DFT results

* NiNbTa in Fddd: r2SCAN modulus of the niobium nuclear quadrupole coupling e²Qq/h 38.6 MHz, frequency of the uppermost Nb NQR line 6.13 MHz, electric field gradient V<sub>zz</sub> at Ni 3.57 ×10²¹ V/m², EFG asymmetry (Ni) 0.53, modulus of the nickel nuclear quadrupole coupling e²Qq/h 14.0 MHz, frequency of the uppermost Ni NQR line 7.31 MHz
* Ga<sub>2</sub>Y<sub>2</sub>Si in C2/m: r2SCAN calculated VBM–CBM gap 0.00 eV